Simulation summary

1. orthorhombic CdCuZnTe3 (Imm2, no. 44), +0.5% axial strain in the [010] direction: PET-MAD-S 1.6 (machine-learned potential) energy relative to the unstrained cell 0.091 meV/atom, uniaxial stress, positive in tension 0.200 GPa